DFT results

| crystal | symmetry | case | theory | remark | result |
|---|---|---|---|---|---|
| Br atom loss from gaseous ZrCl<sub>2</sub>Br<sub>2</sub> to form ZrCl<sub>2</sub>Br | - | - | PBE0-D3(BJ)//ωB97X-D3(BJ) | not checked against measurements | ΔE<sub>diss</sub>(0 K) 4.20 eV |
| gas-phase dissociative ionization e⁻ + Y(MeCp)2 → Y(MeCp)⁺ + MeCp + 2 e⁻ | - | - | PBE0-D3(BJ)//ωB97X-D3(BJ) | not checked against measurements | thermodynamic threshold energy at 0 K 9.40 eV |
| InGaZnO<sub>4</sub> in a low-density amorphous state at 5.24 g/cm³ | - | Zn atom (bonded to 4 O at 1.86 to 2.17 Å), quenched, defect-free, sample ID 2 | HSE06 on r2SCAN geometries | such values missed their lab check; a learned potential made the glass | ⁶⁷Zn quadrupolar coupling constant C_Q -40.7 MHz |
| H2O adsorbed on hydroxylated monoclinic HfO2(-111), with 2.3 terminal OH, 2.3 bridging OH and 2.3 H2O per nm² | - | non-dissociative adsorption, θ = 0.76 nm⁻² | RPA+rSE@PBEsol//r2SCAN+rVV10 | not checked against measurements | ΔE<sub>ads</sub> (negative means binding) -1.01 eV |
| amorphous gallium zinc oxide (1:1 Ga:Zn) with one O replaced by N | - | at an O position whose bonds measured 1.83 and 1.84 Å to Ga and 1.98 Å to Zn before the defect was introduced | r2SCAN | a learned potential made the glass; not checked against measurements, and a related check on crystals missed; the RPA puts such levels lower in energy; one site in one model | (+/−) thermodynamic transition level below the conduction band edge 1.69 eV |
| Zr(NMe2)4 adsorbed on W(110), with half a layer of O in threefold hollows (2×1) | - | non-dissociative adsorption, θ = 0.88 nm⁻² | rev-vdW-DF2 | partly dissociated, with a bond stretched by over 18% | minimum Zr-O distance between adsorbate Zr and surface O 2.23 Å |
| gaseous MnF4 | - | name: manganese tetrafluoride | r2SCAN-D4//ωB97X-D3(BJ) | not checked against measurements; the double hybrid and the other functionals disagree | vertical ionisation energy (VIE) 11.96 eV |
| MoCl<sub>5</sub> adsorbed on Mo(110) with an Cl precoverage of 8.0 nm⁻² | - | slab cell with a surface area of 1.12 nm² | RPBE//rev-vdW-DF2 | the same calculation in rev-vdW-DF2 missed its lab check on clean surfaces; the layer rearranges into a higher form than its reference, and a lower one may exist; an adsorbed state may be short-lived | binding energy to the surface (negative if bound) 0.36 eV |
| α-AlF<sub>3</sub>(01-12) at its fivefold-coordinated site | - | reaction AlCl2* + F* + HCl(g) → AlCl3* + HF(g) at a top Al atom (originally bonded to 5 F), 1.92 nm² slab cell | r2SCAN+rVV10 | not checked against measurements; a state may be metastable | ΔE<sub>uptake</sub> of the ligand 1.75 eV |
| 4H-silicon carbide | P6<sub>3</sub>mc, hexagonal | Si<sub>C</sub>-O<sub>i</sub> pair, 4H polytype, charge +2, C1 symmetry, local vibrational mode: the 3rd highest of 5, in a phonon gap | HSE06 at r2SCAN's lattice | its lab check passed, but had no case like this | ν<sub>harm</sub> 709 cm-1 |
| HNMe2 adsorbed on α-quartz SiO2(0001) with 9.7 geminal silanols per nm² | - | coverage 0.70 per nm², intact | RPBE-D3//r2SCAN+rVV10 | the same calculation in r2SCAN+rVV10 missed its lab check | ΔE<sub>ads</sub> (negative means binding) -0.72 eV |
| Ru | P63/mmc | interstitial F at the coherent twin boundary on (10-11) | r2SCAN | - | Bader charge of F at the lowest-energy site in the fault -0.71 e; nearest-neighbour distance of F at the lowest-energy site in the fault 1.972 Å; Bader charge of F far from the fault -0.70 e; d<sub>NN</sub>(F) far from the fault 1.937 Å; V<sub>rel</sub> (far from the fault) 13.4 Å³ |
| a-C:H with a hydrogen content of 36 at.% (simulation cell C<sub>96</sub>H<sub>54</sub>) | - | one Xe atom | PBE0-D3(BJ) on r2SCAN+rVV10 geometries | not checked against measurements; the glass is a bond-switching model; in some cells the gas is partly an ion, which semilocal DFT favours | median activation energy of permeability for 5 model cells (peak of the lowest-barrier path across the glass, gas-phase reference) 4.03 eV; median migration energy E<sub>m</sub> of 5 model cells (deepest site to the peak of the lowest-barrier path across the glass) 3.95 eV |
| a-In-Ga-O (cation ratio In:Ga = 3:1) | - | Ga atom (bonded to 4 O; 3.90 Å from the defect) at an O vacancy holding one H (charge -1; as H on metal; the missing O was bonded to 3 In and 1 Ga; nearest metals Ga at 1.3 Å, In at 1.7 Å, In at 2.6 Å, In at 2.6 Å and In at 3.7 Å) | r2SCAN | such values missed their lab check; a learned potential made the glass; metals trap two of the electrons, and in HSE06 such forms are almost never as stable as charge +1 | NQCC C_Q for Ga-71 -14.4 MHz; electric field gradient asymmetry parameter 0.70 |
| gas-phase electron-impact dissociative ionization SiHBrI + e⁻ → H⁺ + SiBrI + 2e⁻ | - | - | r2SCAN-D4//ωB97X-D3(BJ) | not checked against measurements | thermodynamic threshold energy at 0 K 15.85 eV |
| gas-phase reaction InMe2(CH2SiMe3) → InMe2 + CH2SiMe3 | - | - | ωB97M-V//PBE0-D3(BJ) | not checked against measurements | reaction enthalpy for bond cleavage at 298 K 276.0 kJ/mol; Gibbs free energy of reaction at 298 K and 1 bar 220 kJ/mol; Gibbs free energy of reaction at 500 K and 1 bar 179 kJ/mol; Gibbs free energy of reaction at 700 K and 1 bar 138 kJ/mol |
| anatase-type TiO<sub>2</sub> | - | (001) film clamped to the lattice of LaNiO3, space group I41/amd, the ideal anatase cell's axes a ≤ b | PBEsol | the same calculation in PBEsol on the r2SCAN+rVV10 structure missed its lab check | aa component of the electronic dielectric tensor 6.88; ε<sub>∞</sub> (E ∥ b) 6.88; optical dielectric constant along the c axis 6.33 |
| In-doped wurtzite Al<sub>0.83</sub>Sc<sub>0.17</sub>N with In on 12.5% of cation sites | - | fully relaxed, single Al<sub>34</sub>Sc<sub>8</sub>In<sub>6</sub>N<sub>48</sub> SQS | r2SCAN+rVV10 | - | mean Z* of N normal to the c axis -2.67 e; mean Z*<sub>zz</sub> of N (z ∥ c) -2.83 e |
| w-indium nitride | - | point defect O<sub>N</sub>, defect charge of +1 | PBEsol | the host's gap nearly or wholly closes in this functional | O–In stretching force constant for the 4 nearest In neighbors 3.0 eV/Å² |
| combined attack of HF and H<sub>3</sub>O⁺ on a GeH<sub>2</sub>(SiH<sub>3</sub>)-OH cluster representing SiGe with Ge–O bond rupture in aqueous medium | - | associative mechanism, 3 additional explicit waters, preformed etchant complex at 1 mol/L | ωB97M-V/SMD//B3LYP-D4 | this method missed its lab check; no saddle was found, so a constrained structure stands in for it | Gibbs free energy of the first transition state (Ge-F bond formation and H transfer) relative to the separated reactants at 25 °C 26.0 kJ/mol; free energy of the second transition state (Ge–O bond breaking) relative to the isolated reactants at 25 °C 12.9 kJ/mol |
| diamond cubic silicon | Fd-3m, cubic | migration of the Ga<sub>Si</sub>–V<sub>Si</sub> pair, path: the lowest for long-range travel, charge -1 | r2SCAN | this method missed its lab check | pressure derivative of the migration barrier, dE_m/dP -14.2 Å³; minimum ∂E<sub>m</sub>/∂ε<sub>biax</sub> over orientations, (001) plane, tensile strain positive 106 meV/%; strain derivative of the migration barrier for biaxial strain in the (001) plane (tensile positive), maximum over orientations 111 meV/%; (∂E<sub>m</sub>/∂ε)_min over orientations, uniaxial stress along [110], tension positive -16 meV/%; maximum strain derivative of the migration barrier over orientations, uniaxial stress along [110] (tensile strain positive) 120 meV/% |
| CH<sub>2</sub>C(CH)OH(ads) on Pt(111) | - | - | rev-vdW-DF2 | this method missed its lab check | formation energy taking CH<sub>4</sub>(g), H<sub>2</sub>O(g) and H<sub>2</sub>(g) as reference states 2.70 eV |
| clean (100) surface of TiN | - | O atom (in C5H2F5O2; bonded to C, and to Ti of the surface; accepting an H bond from O) of reacted hexafluoroacetylacetone (enol) (split into C5H2F5O2 (on Ti) and F (on Ti)), coverage = 0.86/nm2 | RPBE ΔSCF on r2SCAN+rVV10 geometries | its lab check passed, but had no case like this; other products may be lower | O 1s core-electron binding energy (CEBE) from E<sub>F</sub> on a scale anchored to one measured line 531.90 eV |
| a-In<sub>2</sub>O<sub>3</sub> | - | O atom (bonded to 3 In; 2.93 Å from the defect) at interstitial H (charge +1; as a hydroxyl; nearest metals In at 2.5 Å, In at 2.5 Å, In at 2.7 Å, In at 2.8 Å and In at 2.9 Å) | r2SCAN | not checked against measurements; a learned potential made the glass; without the cell's charged background, about 0.2 eV higher per unit of positive charge; with the core hole its sign may differ | initial-state ΔBE(O 1s) vs. the O mean in the defect-free film 0.20 eV; initial-state ΔBE(O 1s) vs. the same atom without the defect 0.16 eV |
| BN | F-43m | interstitial Ta | r2SCAN with HSE06 band edges | a lower state may be missing; spin-orbit coupling matters here, and is left out; less sure for a partly filled d or f shell; an unsure finite-size correction; a charge may not be stable; the host's gap may be too narrow | (3+/2+) thermodynamic transition level above the valence band edge 1.88 eV; (3+/2+) thermodynamic transition level below the conduction band edge 3.91 eV |
| tmeda adsorbed on Si-terminated NiSi2(111) | - | tmeda: tetramethylethylenediamine | rev-vdW-DF2 | - | adsorption-induced change in zero-point energy 0.1 eV; adsorbate net charge from Bader charge analysis 0.01 e; ΔΦ (after minus before adsorption) at one adsorbate per 1.15 nm² -1.86 eV; ω<sub>max</sub> of the adsorbate (harmonic) 3035 cm-1 |
| H-terminated Ge(100)-(2×1) (one H per dimer atom) | - | surface Ge atom (bonded to 3 Ge, and to N of the adsorbate; level with the adsorbate-free surface's top heavy atom) beside the adsorbed product of the step Ge-H* + SiMe3(NMe2) → Ge-NMe2* + SiHMe3, coverage = 0.78/nm2 | r2SCAN ΔSCF on r2SCAN+rVV10 geometries | a 3p hole stands in for the 3d one; the product may have lower forms | Ge 3d5/2 core ionization energy (relative to the vacuum level of the surface with no adsorbate, calibrated using one experimental peak) 33.92 eV; Ge 3d5/2 chemical shift referenced to the substrate's own Ge 3d5/2 line 0.27 eV; Ge 3d5/2 core-level shift excluding final-state screening, relative to the same line of the substrate 0.05 eV; screening component of the substrate-referenced germanium 3d5/2 binding-energy shift 0.22 eV |
| amorphous In-Ga-Zn oxide (In:Ga:Zn = 1:1:4) | - | Zn atom (bonded to 4 O; 3.90 Å from the defect) at an O vacancy (charge 0; the missing O was bonded to 4 Zn; nearest metals Zn at 1.7 Å, Zn at 1.8 Å, Zn at 2.0 Å, Zn at 2.1 Å and Zn at 2.8 Å) | r2SCAN | not checked against measurements; a learned potential made the glass; with the core hole its sign may differ | initial-state ΔBE(Zn 1s) vs. the Zn mean in the defect-free film -0.34 eV; initial-state ΔBE(Zn 1s) vs. the same atom without the defect 0.01 eV |
| amorphous oxide with a metal composition of In:Ga:Zn = 5:1:3 | - | In atom (bonded to 6 O; 2.16 Å from the defect) at an O vacancy (charge +2; the missing O was bonded to 4 In; nearest metals In at 2.2 Å, In at 2.4 Å, In at 2.4 Å, In at 2.4 Å and Zn at 3.6 Å) | r2SCAN | such values missed their lab check, which had only other elements; a learned potential made the glass | indium-115 quadrupolar coupling C_Q 181 MHz; electric field gradient asymmetry parameter 0.47 |
| alpha-beryllium oxide | - | point defect Mo<sub>Be</sub>, chemical potentials referenced to the elemental phases | r2SCAN with HSE06 band edges | not checked against measurements | ΔH<sub>f</sub> (E<sub>F</sub> = E<sub>VBM</sub> + E<sub>g</sub>/2) 9.12 eV; preferred defect charge q with the electron chemical potential at mid-gap 1 e |
| wurtzite Al0.67Sc0.33N with In on 4.17% of the cation sites | - | stress-free, one quasi-random Al30Sc16In2N48 cell | PBEsol | - | basal-plane static dielectric constant at fixed strain 10.13; low-frequency dielectric constant for E ∥ c, clamped cell 13.98 |
| amorphous oxide with a metal composition of In:Ga:Zn = 3:1:2 | - | O atom (bonded to 2 Ga and 1 Zn; to 1 In and 2 Ga without the defect; 1.88 Å from the defect) at interstitial H (charge -1; as a hydroxyl; nearest metals Zn at 2.2 Å, In at 2.5 Å, In at 2.7 Å, Ga at 3.3 Å and Ga at 3.3 Å) | r2SCAN | such values missed their lab check; a learned potential made the glass; the structure isn't a minimum in HSE06; it may ionize in a larger cell; metals trap two of the electrons, and in HSE06 such forms are almost never as stable as charge +1; includes a lasting rearrangement of the glass | oxygen-17 quadrupolar coupling C_Q 4.19 MHz; electric field gradient asymmetry parameter 0.28 |